Calculated properties

formula  functional  remark  result
gas-phase reaction Ge(NMe2)2(OH)2 → Ge(NMe2)2(OH) + OH  r2SCAN-D4//PBE0-D3(BJ)  not checked against measurements  bond dissociation enthalpy at 298 K 400.5 kJ/mol
the gas-phase reaction GaCl → Ga + Cl  ωB97M-V//PBE0-D3(BJ)  not checked against measurements  bond dissociation enthalpy at 298 K 461.0 kJ/mol; Gibbs energy of reaction at 298 K and 1 bar 433 kJ/mol; Gibbs energy of reaction at 500 K and 1 bar 414 kJ/mol; Gibbs energy of reaction at 700 K and 1 bar 393 kJ/mol
gas-phase reaction In(iPr)3 → In(iPr)2 + iPr  PBE0-D3(BJ)  not checked against measurements  bond dissociation enthalpy at 298 K 200.9 kJ/mol; reaction entropy at 298 K and 1 bar 182 J/(mol K)
gas-phase reaction LaCp2(OtBu) → LaCp2 + OtBu  r2SCAN-D4//PBE0-D3(BJ)  not checked against measurements  bond dissociation enthalpy at 298 K 454.8 kJ/mol